DFT results

Crystal	Case	Functional	Remark	Result
non-polar orthorhombic (Pbcn) HfO2 with In on 12.5% of the cation sites and compensating vacancies on 3.12% of the O sites	stress-free, one quasi-random Hf28In4O62 cell	r²SCAN	not checked against measurements	relative energy with respect to the ferroelectric Pca2_1 phase 35.6 meV per formula unit
bare TiN(100) surface	F atom (in F2S, which has no bond to the surface; bonded to S; one of 2 alike) of reacted SF6 (split into F2S (with no bond to the surface) and 4 × F (on Ti)), adsorbed at an areal density of 0.86/nm²	r2SCAN on r2SCAN+rVV10 geometries	other products may be lower; a charge-transfer final state, so the main line may lie higher	Bader charge on F in the core-hole state, including the charge of the hole -0.01 e; Bader electrons gained by the adsorbate upon core-hole creation (overestimates the charge transfer) 0.78
methylated amorphous SiO2 (a model of SiOCH), with 2.8 Si-CH3 and 1.4 OH per nm²	(diethylamino)trimethylsilane adsorbed, 1.45 nm² cell	transition-state theory on HSE06-D3(BJ)//r2SCAN+rVV10	not checked against measurements; one patch of a glass that a learned potential made; the slab may have a lower form	activation energy for molecular desorption from the Arrhenius equation at 250 °C 0.83 eV; common logarithm of k_des in s⁻¹ for the molecularly adsorbed species leaving intact at 150 °C 9.0; common logarithm of k_des in s⁻¹ for the molecularly adsorbed species leaving intact at 250 °C 10.9; common logarithm of k_des in s⁻¹ for the molecularly adsorbed species leaving intact at 350 °C 12.1; common logarithm of k_des in s⁻¹ for the molecularly adsorbed species leaving intact at 450 °C 13.0
pristine tungsten (110) substrate	Co atom (in C6H5CoO; bonded to 6 C, and to 3 W of the surface) of reacted CoCp(CO)2 (split into C6H5CoO (on W) and CO (on W)), adsorbed at an areal density of 0.88/nm²	r2SCAN+rVV10	other products may be lower	minimum Co–C bond length 1.95 Å; distance from Co to its farthest bonded C neighbor 2.09 Å; shortest Co–W bond length to the surface 2.42 Å; length of the longest bond from cobalt to surface tungsten 3.19 Å; height along the surface normal, measured from the adsorbate-free slab's topmost heavy atom 1.9 Å
stack of orthorhombic HfO2(100) on amorphous Al2O3	heterointerface 2	HSE06	one small model of the interface; this method missed its lab check	valence band offset (VBM of orthorhombic HfO2 less that of amorphous Al2O3) -0.49 eV; conduction band offset (CBM of amorphous Al2O3 less that of orthorhombic HfO2) -0.10 eV
vacancy of W in free-standing monolayer WSSe (Janus 2H)	-	HSE06	such sites, shapes and spins missed their lab check	overall spin moment when the charge is +1 1 μB; overall spin moment when the charge is 0 0.0 μB; overall spin moment when the charge is -1 1 μB
bare WC(0001), ending in W	MoCl5 adsorbed, 0.88 nm² surface unit cell	RPBE//r2SCAN+rVV10	not checked against measurements; a lower, reacted state exists; the adsorbed molecule has a nearly broken bond	E_ads of the molecule (negative = bound) -3.70 eV
Nb(110) with one Nb atom 2.2 Å below the surface replaced by Zn	-	RPBE on rescaled rev-vdW-DF2 geometries	the same calculation in rev-vdW-DF2 missed its lab check on pure metals	reaction energy ΔE for host + Zn(s) → Zn-substituted host + Nb(s) 0.40 eV; energy of the impurity at this site relative to the same kind of site 4.6 Å deep (negative means more stable here) 0.35 eV